Simulation summary

the gas-phase ion-pair formation e⁻ + BCl(NEtMe) → BCl⁻ + NEtMe⁺ (rearranged) + e⁻ was studied in r²SCAN-D4//ωB97X-D3(BJ) (remark: not checked against measurements), where its thermochemical threshold energy at 0 K equals 9.00 eV. the gas-phase dissociative electron attachment e⁻ + AlMe3(NMe3) → AlMe2(NMe3) + CH3⁻ was studied in ωB97M-V//ωB97X-D3(BJ) (remark: not checked against measurements), where its thermochemical threshold energy at 0 K equals 3.79 eV. Within r²SCAN-D4//ωB97X-D3(BJ), CF$_3$⁻ formation from Se(CF$_3$)Cl by gas-phase DEA with loss of neutral SeCl (remark: not checked against measurements) is found to have a thermochemical threshold energy at 0 K of 0.86 eV. the gas-phase dissociative ionization e⁻ + CoCp(CO)(PH3) → Co(CO)(PH3)⁺ + Cp + 2 e⁻ was studied in PBE0-D3(BJ)//ωB97X-D3(BJ) (remark: not checked against measurements), where its thermochemical threshold energy at 0 K equals 9.25 eV. Within PBE0-D3(BJ)//ωB97X-D3(BJ), the gas-phase dissociative ionization e⁻ + WOCl4(NHMe2) → WOCl4 + HNMe2⁺ + 2 e⁻ (remark: not checked against measurements) is found to have a thermochemical threshold energy at 0 K of 9.06 eV. the gas-phase electron-impact dissociative ionization PdH + e⁻ → H⁺ + Pd + 2e⁻ was studied in r²SCAN-D4//ωB97X-D3(BJ) (remark: not checked against measurements), where its thermochemical threshold energy at 0 K equals 16.24 eV. Within PBE0-D3(BJ)//ωB97X-D3(BJ), the gas-phase dissociative electron attachment e⁻ + TiCp(NH2)2 → TiCp(NH2)⁻ + NH2 (remark: not checked against measurements; a ground state's spin is unsure) is found to have a thermochemical threshold energy at 0 K of 3.78 eV. the gas-phase dissociative ionization e⁻ + InMe3(NH3) → InMe3 + NH3⁺ + 2 e⁻ was studied in B2GP-PLYP-D3(BJ)//ωB97X-D3(BJ) (remark: not checked against measurements), where its thermochemical threshold energy at 0 K equals 10.68 eV. electron-impact cracking of PHCl$_2$ gas to PHCl⁺ + Cl + 2e⁻ was studied in r²SCAN-D4//ωB97X-D3(BJ) (remark: not checked against measurements), where its thermochemical threshold energy at 0 K equals 12.55 eV. the gas-phase dissociative ionization e⁻ + SiH3Me → SiH2Me + H⁺ + 2 e⁻ was studied in B2GP-PLYP-D3(BJ)//ωB97X-D3(BJ) (remark: not checked against measurements), where its thermochemical threshold energy at 0 K equals 17.43 eV. the gas-phase ion-pair formation e⁻ + SiCl2I2 → SiClI2⁺ + Cl⁻ + e⁻ was studied in ωB97M-V//ωB97X-D3(BJ) (remark: not checked against measurements), where its thermochemical threshold energy at 0 K equals 8.25 eV. the gas-phase dissociative ionization e⁻ + W(PF3)2 → W(PF3) + PF3⁺ + 2 e⁻ was studied in r²SCAN-D4//ωB97X-D3(BJ) (remark: not checked against measurements; a ground state's spin is unsure), where its thermochemical threshold energy at 0 K equals 12.84 eV. the gas-phase dissociative ionization e⁻ + AlH3(thf) → AlH2(thf)⁺ + H + 2 e⁻ (thf: tetrahydrofuran) was studied in r²SCAN-D4//ωB97X-D3(BJ) (remark: not checked against measurements), where its thermochemical threshold energy at 0 K equals 8.68 eV. Within PBE0-D3(BJ)//ωB97X-D3(BJ), gas-phase negative ion formation via e⁻ + C$_2$F$_5$CN → CF$_2$CF$_2$CN + F⁻ (parent molecule: pentafluoropropionitrile) (remark: not checked against measurements) is found to have a thermochemical threshold energy at 0 K of 1.92 eV. Within r²SCAN-D4//ωB97X-D3(BJ), the gas-phase dissociative ionization e⁻ + Ru(allyl)I(CO) → RuI(CO) + allyl⁺ + 2 e⁻ (remark: not checked against measurements; a ground state's spin is unsure) is found to have a thermochemical threshold energy at 0 K of 11.67 eV. electron-impact cracking of CFClI gas to CFI⁺ + Cl + 2e⁻ was studied in B2GP-PLYP-D3(BJ)//ωB97X-D3(BJ) (remark: not checked against measurements), where its thermochemical threshold energy at 0 K equals 11.93 eV. the ionizing electron–CuCl(NH$_3$) collision in the gas phase that yields the CuCl cation, a neutral NH$_3$ fragment and 2 free electrons was studied in CCSD(T)//ωB97X-D3(BJ) (remark: not checked against measurements), where its thermochemical threshold energy at 0 K equals 12.05 eV. the gas-phase dissociative electron attachment e⁻ + BCl2(OPh) → BCl2⁻ + OPh was studied in r²SCAN-D4//ωB97X-D3(BJ) (remark: not checked against measurements), where its thermochemical threshold energy at 0 K equals 3.49 eV. Within CCSD(T)//ωB97X-D3(BJ), the gas-phase reaction e + GaH(NH$_3$) → NH$_3$⁺ + GaH + 2e (remark: not checked against measurements) is found to have a thermochemical threshold energy at 0 K of 10.50 eV. Within B2GP-PLYP-D3(BJ)//ωB97X-D3(BJ), electron-impact cracking of TaCl$_5$(NH$_3$) gas to TaCl$_4$(NH$_3$)⁺ + Cl + 2e⁻ (remark: not checked against measurements) is found to have a thermochemical threshold energy at 0 K of 10.43 eV. the gas-phase dissociative electron attachment e⁻ + RhH(chd) → Rh(chd) + H⁻ (chd: 1,3-cyclohexadiene) was studied in r²SCAN-D4//ωB97X-D3(BJ) (remark: not checked against measurements), where its thermochemical threshold energy at 0 K equals 2.42 eV. Within CCSD(T)//ωB97X-D3(BJ), gas-phase negative ion formation via e⁻ + BClBr$_2$ → BClBr + Br⁻ (remark: not checked against measurements) is found to have a thermochemical threshold energy at 0 K of 0.95 eV. Within ωB97M-V//ωB97X-D3(BJ), the electron-induced dipolar dissociation of gaseous HfOI into I⁻ and HfO⁺ (remark: not checked against measurements) is found to have a thermochemical threshold energy at 0 K of 7.66 eV. Within PBE0-D3(BJ)//ωB97X-D3(BJ), the YI$_2$ + I⁺ + 2e⁻ channel in the electron ionization of gas-phase YI$_3$ (remark: not checked against measurements; includes a large, rough spin-orbit shift) is found to have a thermochemical threshold energy at 0 K of 14.24 eV. Within CCSD(T)//ωB97X-D3(BJ), the reaction GeBrI$_3$(g) + e⁻ → GeI$_3$⁻(g) + Br(g) (remark: not checked against measurements) is found to have a thermochemical threshold energy at 0 K of -0.85 eV. Within ωB97M-V//ωB97X-D3(BJ), the gas-phase ion-pair formation e⁻ + AcOnBu → CH3CH2CH2CH2OCO⁺ + CH3⁻ + e⁻ (parent molecule: butyl acetate) (remark: not checked against measurements) is found to have a thermochemical threshold energy at 0 K of 10.78 eV. electron-impact cracking of CHClBrI gas to CHBrI⁺ + Cl + 2e⁻ was studied in r²SCAN-D4//ωB97X-D3(BJ), where its thermochemical threshold energy at 0 K equals 10.94 eV. the gas-phase dissociative ionization e⁻ + As(tBu)Cl2 → As(tBu)Cl⁺ + Cl + 2 e⁻ was studied in ωB97M-V//ωB97X-D3(BJ) (remark: not checked against measurements), where its thermochemical threshold energy at 0 K equals 11.15 eV. Within r²SCAN-D4//ωB97X-D3(BJ), the gas-phase reaction e + Co(CO)(NO) → NO⁺ + Co(CO) + 2e (remark: not checked against measurements) is found to have a thermochemical threshold energy at 0 K of 12.19 eV. the gas-phase dissociative ionization e⁻ + BH(NH2)2 → BH(NH2)⁺ + NH2 + 2 e⁻ was studied in r²SCAN-D4//ωB97X-D3(BJ) (remark: not checked against measurements), where its thermochemical threshold energy at 0 K equals 12.32 eV. Within CCSD(T)//ωB97X-D3(BJ), gas-phase negative ion formation via e⁻ + AsClBr → AsBr + Cl⁻ (remark: not checked against measurements) is found to have a thermochemical threshold energy at 0 K of -0.49 eV. Within CCSD(T)//ωB97X-D3(BJ), the gas-phase dissociative ionization e⁻ + Ta(NtBu)H3 → Ta(NtBu)H2⁺ + H + 2 e⁻ (remark: not checked against measurements) is found to have a thermochemical threshold energy at 0 K of 10.34 eV.